Calculated properties

PBE run on Li2TaNbO6 (C2), +0.5% strain applied along the [010] axis finished: maximum first-shell Li–neighbour separation r_max = 2.079 Å, ⟨ε⊥⟩ = -0.034 %
PBEsol run on LiNbO3 (P21/c), -1.5% uniaxial strain along [100] finished: maximum first-shell Li–neighbour separation r_max = 2.240 Å, ⟨ε⊥⟩ = 0.349 %
PBE run on Li6F5Br (P2/m), at 6 GPa finished: maximum first-shell Li–neighbour separation r_max = 2.231 Å, dilatation ΔV/V = -11.99 %
PBEsol run on Li6NbAsO8 (P2), +3% uniaxial strain along [010] finished: maximum first-shell Li–neighbour separation r_max = 2.537 Å, ⟨ε⊥⟩ = -0.674 %